First-principles data

Within r²SCAN, ErBO₃ (No. 15) (at 600 K) is found to have a cubic force at classical thermal amplitudes (% of harmonic) of 16, a percent 4-phonon contribution to τ⁻¹ of heat-carrying phonons of 11 and a percentage contribution of tunneling to thermal conductivity of 21.
Cs₂Co₃S₄ (No. 72) (at 300 K) was studied in r²SCAN, where its cubic force at classical thermal amplitudes (% of harmonic) equals 23, its percent 4-phonon contribution to τ⁻¹ of heat-carrying phonons equals 12 and its percentage contribution of tunneling to thermal conductivity equals 8.
Within r²SCAN+U, BaCr(PO₄)₂ (No. 12) (at 600 K) is found to have a cubic force at classical thermal amplitudes (% of harmonic) of 20, a percent 4-phonon contribution to τ⁻¹ of heat-carrying phonons of 21 and a percentage contribution of tunneling to thermal conductivity of 25.
Within r²SCAN, NdBi₂O₄Br (No. 123) (at 600 K) is found to have a cubic force at classical thermal amplitudes (% of harmonic) of 22, a percent 4-phonon contribution to τ⁻¹ of heat-carrying phonons of 20 and a percentage contribution of tunneling to thermal conductivity of 11.